DFT results

r2SCAN+D4 run on SiBr2 (R-3) finished: density = 3.02 g/cm³, energy above competing phases = 51 meV/atom
r2SCAN run on CePt5P (P4/mmm) finished: density = 16.14 g/cm³, cohesive energy = 5.87 eV/atom, states at Fermi level = 0.79 per eV per atom
PBE run on ZrNi3 (R-3m) finished: density = 8.41 g/cm³, energy above competing phases = 10 meV/atom, cohesive energy = 5.59 eV/atom, states at Fermi level = 0.33 per eV per atom [measured: ZrNi3 (P63/mmc): density = 8.3 g/cm³]
r2SCAN+U run on MnFeF5 (P321) finished: density = 2.79 g/cm³, energy above competing phases = 91 meV/atom
PBE run on AuVO4 (P42/m) finished: density = 4.58 g/cm³, energy above competing phases = 11 meV/atom, cohesive energy = 4.86 eV/atom
PBE run on GdScSi2 (Pmn2_1) finished: density = 5.31 g/cm³, energy above competing phases = 27 meV/atom, cohesive energy = 5.03 eV/atom, states at Fermi level = 0.44 per eV per atom
PBE run on LaCrMnGe2 (P4_2/mmc) finished: density = 6.80 g/cm³, energy above competing phases = 21 meV/atom, cohesive energy = 4.38 eV/atom, states at Fermi level = 0.34 per eV per atom
r2SCAN run on CuWO3F2 (Cc) finished: density = 6.23 g/cm³, energy above competing phases = 29 meV/atom, cohesive energy = 5.26 eV/atom
r2SCAN run on NaYB2C6 (P-6m2) finished: density = 3.24 g/cm³, cohesive energy = 6.40 eV/atom, states at Fermi level = 0.17 per eV per atom
PBE run on DyNi4In (F-43m) finished: density = 9.69 g/cm³, energy above competing phases = -41 meV/atom, states at Fermi level = 0.76 per eV per atom
r2SCAN run on WBeB2 (Pnma) finished: density = 10.49 g/cm³, energy above competing phases = 125 meV/atom, cohesive energy = 6.20 eV/atom, states at Fermi level = 0.20 per eV per atom
r2SCAN run on Y2TiAl3 (R-3m) finished: density = 4.05 g/cm³, energy above competing phases = -18 meV/atom, cohesive energy = 4.44 eV/atom, states at Fermi level = 0.30 per eV per atom
r2SCAN run on V(OH)F (Pmn2_1) finished: density = 3.84 g/cm³, cohesive energy = 4.80 eV/atom
r2SCAN run on ThPt2Ge2 (P2_1/c), non-spin-polarized finished: density = 13.35 g/cm³, cohesive energy = 6.01 eV/atom, states at Fermi level = 0.329 per eV per atom
r2SCAN run on CaCu5-type LaCu5 (P6/mmm) finished: density = 8.13 g/cm³, energy above competing phases = -13 meV/atom, cohesive energy = 4.04 eV/atom, states at Fermi level = 0.61 per eV per atom
r2SCAN run on MnCr2S4 (C2/m) finished: density = 3.83 g/cm³, cohesive energy = 4.21 eV/atom